Simulation summary

With LAK, we obtain for mullite-type Bi₂Al₄O₉ (remark: doubtful: it includes the strain energy of another functional's geometry) a formation energy from the elements of -2.73 eV atom⁻¹.

With r²SCAN, we obtain for the (001) face of Rh₂WO₆ (No. 136) (9.0 Å thick film) an ionisation energy of 4.31 eV.

Calculations on InGaAl₄P₂As₄ (No. 12) with GGA-PBEsol yield a mean density of states in a window of roughly ±0.4 eV centred on EF of 0.380 states/eV per atom and an alloy formation enthalpy from the Immm parent compounds GaAl₂PAs₂ and InAl₂PAs₂ of -0.620 meV atom⁻¹.

Calculations on UCuAs2 (P4/nmm) with PBEsol+SOC yield a mean density of states in a window of roughly ±0.2 eV centred on EF of 1.494 states/eV per atom, a maximum spin magnetic moment on a single atom of 1.571 μ_B and a maximum absolute local orbital moment of 2.117 μ_B.

With LDA, we obtain for TaMoSe4 (Pmma) a mean density of states in a window of roughly ±0.4 eV centred on EF of 0.581 states/eV per atom.

Calculations on the (100) face of Au₃InGaSb (No. 11) (7.7 Å thick film) with HSEsol yield a computed bandgap energy of 0.00 eV.

Calculations on the (100) face of Pt₄Cu₃Sn (No. 139) (10.0 Å thick film) with r²SCAN yield a mean nearest-neighbor separation of 2.620 Å, a slab thickness d between the centres of the outermost atoms of 8.540 Å and a shortest interatomic distance d_min of 2.580 Å.

Calculations on the (110) surface of NiSe2 (I41/amd) (9.7 Å film) with HISS yield a mean density of states in a window of roughly ±0.2 eV centred on EF of 0.418 states/eV per atom.

Calculations on Ba2HfSe4 (I4/mmm) with PET-OMAD-S (machine-learned potential) (remark: without LO-TO splitting) yield a highest Γ-point phonon frequency of 239 cm^-1.

Calculations on the (001) face of VNbO₄ (No. 88) (7.6 Å thick film) with HSE yield a computed bandgap energy of 2.08 eV.

With MACE-MPA-0 (machine-learned potential), we obtain for CsRb₂K₂LiBi₂ (No. 166) a formation energy from the elements of -0.38 eV atom⁻¹.

Calculations on MoWIn₂O₈ (No. 2) with r2SCAN-L yield a magnetization M of 0.16 μ_B/atom.